Calculated properties

Calculations on a free-standing (101) film of 5 cation layers cut from tetragonal (P42/nmc) Hf0.5Zr0.5O2 (indexed on a 3.6 × 3.6 × 5.2 Å cell, Hf and Zr in alternate planes, bare) with one-shot HSE06 on r2SCAN+rVV10 orbitals and geometries (remark: this method missed its lab check; the k-mesh can miss a band edge) yield an ionisation energy (from the bulk band edge, mean of both faces) of 8.34 eV.

With one-shot HSE06 on r2SCAN+rVV10 orbitals and geometries, we obtain for an M-phase (P21/c) HfO2 (-111) film with 5 layers of metal ions and vacuum on both sides (44 Å² surface cell, 1 NH3 added to each of the top and bottom faces) (remark: this method missed its lab check; sensitive to the arrangement of H; the k-mesh can miss a band edge) an ionisation energy (from the bulk band edge, mean of both faces) of 6.42 eV.

Calculations on a vacuum-separated ZrO2 (110) slab containing 4 cation planes and constructed from the nonpolar orthorhombic structure (space group Pbcn) (hkl relative to a 5.0 Å × 5.6 Å × 5.2 Å cell, unpassivated) with r2SCAN+rVV10 (remark: the same calculation in HSE06 missed its lab check; the Pbcn crystal isn't quite a minimum; it may have no barrier to the lower form; only metastable; the k-mesh can miss a band edge) yield an ionisation energy (from the bulk band edge, mean of both faces) of 6.60 eV.

With r2SCAN+rVV10, we obtain for a substrate-free ultrathin film of anatase-type TiO2 (parent space group I41/amd, (100) orientation, 8 cation layers) (7 adsorbed H2O per face in a 2×1 cell (72 Å²)) (remark: not checked against measurements; some molecules are loosely bound and turn easily; sensitive to the arrangement of H; the k-mesh can miss a band edge) an ionisation energy (mean of both faces) of 6.63 eV, an electron affinity (mean of both faces) of 3.88 eV and a theoretical band gap (counting any surface states) of 2.74 eV.